NiCu5Al2 [R-3m], -3% biaxial strain in the (11-20) plane, other dimensions held / EAM (force field) / E_strain 20.23 meV/atom / mean in-plane normal stress in the tension-positive convention -8.505 GPa